Simulation summary

formula & space group & functional & remark & total-energy difference E − E_Pm$\bar{3}$m [meV atom⁻¹] \\
\hline
LaSb & P4/mmm & rSCAN & doubtful: it includes the strain energy of another functional's geometry & -18.23 \\
MgSc$_3$O & Cmcm & optB88-vdW & doubtful: it includes the strain energy of another functional's geometry & 61.90 \\